Formula & System & Theory & Remark & Result \\
\hline
reaction Ru(Me-amd)2(CO)2* → Ru(Me-amd)2(CO)* + CO* on Ru(10-15) & Me-amd: N,N'-dimethylacetamidinate & RPBE//rev-vdW-DF2 & this method puts whole depositions too far uphill & reaction energy (each species adsorbed separately) -1.18 eV \\
amorphous TiO2 with 4.1 OH/nm² & reaction O-H* + hexyne → O-(hexyne·H)* (hexyne = 3-hexyne), supercell area of 1.46 nm² & ωB97M-V//r2SCAN+rVV10 & not checked against measurements; one patch of a glass that a learned potential made & reaction energy (from the separated reactants to the adsorbed products) -1.24 eV \\
reaction Ir(C2H4)2(Cp)* + H* → Ir(C2H4)2* + CpH* on Ir(111) & - & rev-vdW-DF2 & this method puts whole depositions too far uphill & reaction energy (each species adsorbed separately) -2.37 eV \\
bare Mo(110) & reaction BuSH → C4H9S* + H* (BuSH = butanethiol), 1.12 nm² cell & r2SCAN+rVV10 & not checked against measurements & reaction energy (from the separated reactants to the adsorbed products) -3.77 eV \\
the reaction AlClI3* → AlI3* + Cl* on Al/Ni-terminated NiAl(110) & - & optB88-vdW//rev-vdW-DF2 & this method puts whole depositions too far uphill; an adsorbate has partly split & reaction energy (each species adsorbed separately) 0.37 eV \\
*SiHCl2 → *SiHCl + *Cl over Rh(111) & - & RPBE//rev-vdW-DF2 & not checked against measurements & reaction energy (each species adsorbed separately) -0.51 eV \\
hydrogen-terminated silicon (110) with one Si-H bond per top-layer atom & etch step (*Si)(*SiH)2SiF + F2(g) → (*Si)(*SiH)SiF2 + *SiHF (F2 breaking the Si-Si chain bond), in-plane cell area of 1.25 nm² & r2SCAN+rVV10 & not checked against measurements; the molecule's second half may instead land elsewhere or escape & reaction energy (from the separated reactants to the product) -7.07 eV \\
the reaction (Cp)* → cyclo[CCHCHCHCH]* + H* on Ni/Si-terminated NiSi(111) & - & optB88-vdW//rev-vdW-DF2 & not checked against measurements & reaction energy (each species adsorbed separately) 0.28 eV \\